Simulation summary

Al2Te3 in P61 | HSE06 | calculated min. direct gap: 2.24 eV; vs expt.: Al2Te3 (hexagonal, P63mc): band gap 2.2 eV
HoZnPO in R-3m | HSE06 (remark: 4f levels left out) | calculated min. direct gap: 1.97 eV
orthorhombic AlTm<sub>3</sub>O<sub>6</sub> in Cmc2<sub>1</sub> | HSE06 (remark: 4f levels left out) | calculated min. direct gap: 6.15 eV | bandgap calculated with spin–orbit coupling (SOC): 6.01 eV
rhombohedral SnMgTlCsO<sub>4</sub> in R3 | HSE06 | calculated min. direct gap: 4.47 eV | energy relative to competing phases: 70 meV per atom